First-principles data

PBEsol predicts that Se substituting for P in V3P (Pm-3n) (1 in 8) has a DOS within ~0.4 eV of E_F of 0.681 states/eV per atom.